Calculated properties

Task: estimate the HSE06 result for a defect pair of a hydrogen interstitial defect and a hydrogen interstitial defect (H_i–H_i) in corundum (aluminum(III) oxide) (charge -1, spin 1/2, about C1 symmetry, nucleus: O with 4 Al at 1.88 to 1.98 Å and 1 H at 2.01 Å, 2.01 Å from the atom with the most spin) (remark: this charge is never the stable one).
Answer: isotropic hyperfine interaction with the oxygen-17 nucleus -40.6 MHz, uniaxial hyperfine constant b of the oxygen-17 nucleus (A∥ = a + 2b) -9.96 MHz, ¹⁷O C_Q 2.33 MHz, asymmetry parameter η 0.58, local spin population from Voronoi analysis 0.054 electrons and integrated s spin density inside the atomic PAW sphere 0.005 electrons

Q: What does PBEsol on HSE06 geometries give for a defect pair of a hydrogen interstitial defect and gallium-site iron (H_i–Fe_Ga) in β-gallium sesquioxide (charge +1, spin 5/2, on the Ga site with 6 O at a mean 2.00 Å, about Cs symmetry, nucleus: O with 3 Ga at 1.86 to 2.08 Å and 1 Fe at 2.13 Å, 2.13 Å from the atom with the most spin, mean of 2 alike)?
A: The isotropic hyperfine interaction with the oxygen-17 nucleus is -9.89 MHz, the uniaxial hyperfine constant b of the oxygen-17 nucleus (A∥ = a + 2b) is -2.59 MHz, the ¹⁷O C_Q is -2.59 MHz and the local spin population from Voronoi analysis is 0.086 electrons.

Task: estimate the DD-PBE0 on HSE06 geometries result for a defect pair of silicon-site phosphorus and oxygen-site nitrogen (P_Si–N_O) in α-quartz silicon(IV) oxide (charge -1, spin 1/2, about C1 symmetry, nucleus: O with 1 Si at 1.60 Å and 1 P at 1.71 Å, 1.71 Å from the atom with the most spin) (remark: this charge is never the stable one).
Answer: isotropic hyperfine interaction with the oxygen-17 nucleus -120 MHz, uniaxial hyperfine constant b of the oxygen-17 nucleus (A∥ = a + 2b) -29.4 MHz, ¹⁷O C_Q -5.71 MHz and local spin population from Voronoi analysis 0.177 electrons

Task: estimate the r²SCAN on HSE06 geometries result for a defect pair of a missing zinc atom and zinc-site indium (v_Zn–In_Zn) in ZnO (zinc monoxide) (charge +1, spin 1, about Cs symmetry, nucleus: O with 4 Zn at 1.96 to 1.98 Å, 3.02 Å from the atom with the most spin, mean of 2 alike) (remark: in a test radical the isotropic part was over 25% off the all-electron value).
Answer: isotropic hyperfine interaction with the oxygen-17 nucleus -2.14 MHz and uniaxial hyperfine constant b of the oxygen-17 nucleus (A∥ = a + 2b) -3.47 MHz

Q: What does r²SCAN on HSE06 geometries give for zinc-site lithium (Li_Zn) in InGaZnO4 (indium gallium zinc oxide) (P2/m) (Ga and Zn ordered in rows, charge 0, spin 1/2, about C1 symmetry, nucleus: O with 2 Ga at 1.86 to 2.12 Å and 2 Zn at 2.03 to 2.04 Å, 2.64 Å from the atom with the most spin) (remark: in a test radical the isotropic part was over 25% off the all-electron value)?
A: The isotropic hyperfine interaction with the oxygen-17 nucleus is -6.33 MHz and the uniaxial hyperfine constant b of the oxygen-17 nucleus (A∥ = a + 2b) is -11.6 MHz.

Q: What does PBEsol on HSE06 geometries give for oxygen-site nitrogen (N_O) in bixbyite yttrium sesquioxide (charge 0, spin 1/2, about C1 symmetry, nucleus: O with 4 Y at 2.22 to 2.34 Å, 4.6 Å from the atom with the most spin)?
A: The isotropic hyperfine interaction with the oxygen-17 nucleus is -6.33 MHz, the uniaxial hyperfine constant b of the oxygen-17 nucleus (A∥ = a + 2b) is -4.49 MHz, the ¹⁷O C_Q is -0.57 MHz and the local spin population from Voronoi analysis is 0.029 electrons.

Q: What does HSE06 give for a defect pair of a hydrogen interstitial defect and oxygen-site fluorine (H_i–F_O) in HfZrO4 (hafnium zirconate) (Pc) (polar orthorhombic phase, Hf and Zr in alternate (001) planes, charge -1, spin 1/2, on the O site with 1 Hf and 2 Zr at a mean 2.11 Å, about C1 symmetry, nucleus: O with 2 Hf at 2.04 to 2.08 Å, 1 Zr at 2.17 Å and 1 H at 2.32 Å, 3.38 Å from the atom with the most spin) (remark: this charge is never the stable one)?
A: The isotropic hyperfine interaction with the oxygen-17 nucleus is -12.5 MHz, the uniaxial hyperfine constant b of the oxygen-17 nucleus (A∥ = a + 2b) is -4.87 MHz, the ¹⁷O C_Q is 2.00 MHz, the asymmetry parameter η is 0.08, the local spin population from Voronoi analysis is 0.049 electrons and the integrated s spin density inside the atomic PAW sphere is 0.001 electrons.

Q: What does PBEsol on HSE06 geometries give for Al on Ti's site in anatase TiO2 (I41/amd) (charge +1, spin 1, about Cs symmetry, nucleus: O with 3 Ti at 1.91 to 2.00 Å, 2.73 Å from the atom with the most spin, mean of 2 alike) (remark: a lower, rearranged state exists)?
A: The isotropic hyperfine interaction with the oxygen-17 nucleus is -3.23 MHz, the uniaxial hyperfine constant b of the oxygen-17 nucleus (A∥ = a + 2b) is -4.22 MHz and the local spin population from Voronoi analysis is 0.053 electrons.

Q: What does HSE06 give for a defect pair of a hydrogen interstitial defect and oxygen-site nitrogen (H_i–N_O) in rutile germanium(IV) oxide (P4_2/mnm) (charge +1, spin 1/2, about Cs symmetry, nucleus: O with 3 Ge at 1.89 to 1.91 Å, 2.66 Å from the atom with the most spin, mean of 2 alike)?
A: The isotropic hyperfine interaction with the oxygen-17 nucleus is -6.66 MHz, the uniaxial hyperfine constant b of the oxygen-17 nucleus (A∥ = a + 2b) is -3.79 MHz, the ¹⁷O C_Q is 7.88 MHz, the asymmetry parameter η is 0.19, the local spin population from Voronoi analysis is 0.019 electrons and the integrated s spin density inside the atomic PAW sphere is 0.001 electrons.

Task: estimate the r²SCAN on HSE06 geometries result for a carbon interstitial defect (C_i) in monoclinic hafnium(IV) oxide (charge +1, spin 1/2, about C1 symmetry, nucleus: O with 1 C at 1.42 Å and 3 Hf at 2.17 to 2.38 Å, 1.42 Å from the atom with the most spin) (remark: in a test radical the isotropic part was over 25% off the all-electron value).
Answer: isotropic hyperfine interaction with the oxygen-17 nucleus -28.1 MHz and uniaxial hyperfine constant b of the oxygen-17 nucleus (A∥ = a + 2b) -15.0 MHz

Task: estimate the DD-PBE0 on HSE06 geometries result for a carbon interstitial defect (C_i) in monoclinic zirconium(IV) oxide (P2_1/c) (charge +3, spin 1/2, about C1 symmetry, nucleus: O with 4 Zr at 2.10 to 2.32 Å, 2.48 Å from the atom with the most spin) (remark: this charge is never the stable one).
Answer: isotropic hyperfine interaction with the oxygen-17 nucleus -18.6 MHz, uniaxial hyperfine constant b of the oxygen-17 nucleus (A∥ = a + 2b) -5.83 MHz, ¹⁷O C_Q -1.25 MHz and local spin population from Voronoi analysis 0.040 electrons

Q: What does PBEsol on HSE06 geometries give for a defect pair of the oxygen self-interstitial and the oxygen self-interstitial (O_i–O_i) in bixbyite diindium trioxide (Ia-3) (charge +1, spin 1/2, about C1 symmetry, nucleus: O with 1 O at 1.33 Å and 2 In at 2.20 to 2.31 Å, part of the defect and with the most spin)?
A: The isotropic hyperfine interaction with the oxygen-17 nucleus is -21.6 MHz, the uniaxial hyperfine constant b of the oxygen-17 nucleus (A∥ = a + 2b) is -80.0 MHz, the ¹⁷O C_Q is 12.2 MHz and the local spin population from Voronoi analysis is 0.465 electrons.

Task: estimate the r²SCAN on HSE06 geometries result for a missing hafnium atom (v_Hf) in HfSiO4 (hafnium(IV) silicate) (I4_1/amd) (charge +2, spin 1, about C2 symmetry, nucleus: O with 1 Si at 1.60 Å and 2 Hf at 2.14 to 2.29 Å, 2.78 Å from the atom with the most spin, mean of 2 alike) (remark: the state is in doubt; in a test radical the isotropic part was over 25% off the all-electron value).
Answer: isotropic hyperfine interaction with the oxygen-17 nucleus -1.59 MHz and uniaxial hyperfine constant b of the oxygen-17 nucleus (A∥ = a + 2b) -3.10 MHz

Task: estimate the r²SCAN on HSE06 geometries result for a vacancy of O next to a vacancy of Si in Si2N2O (Cmc21) (charge 0, spin 1, about C1 symmetry, nucleus: O with 2 Si at 1.61 to 1.64 Å, 5.21 Å from the atom with the most spin) (remark: the ground state is unsure; in a test radical the isotropic part was over 25% off the all-electron value).
Answer: isotropic hyperfine interaction with the oxygen-17 nucleus -2.30 MHz and uniaxial hyperfine constant b of the oxygen-17 nucleus (A∥ = a + 2b) -1.22 MHz

Task: estimate the HSE06 result for the oxygen self-interstitial (O_i) in A-lanthanum sesquioxide (charge -1, spin 1/2, about C2h symmetry, nucleus: O with 6 O at 2.45 to 2.63 Å and 6 La at 2.65 to 2.69 Å, part of the defect and with the most spin) (remark: this charge is never the stable one).
Answer: isotropic hyperfine interaction with the oxygen-17 nucleus -40.0 MHz, uniaxial hyperfine constant b of the oxygen-17 nucleus (A∥ = a + 2b) -116 MHz, ¹⁷O C_Q -14.1 MHz, asymmetry parameter η 0.12, local spin population from Voronoi analysis 0.769 electrons and integrated s spin density inside the atomic PAW sphere 0.011 electrons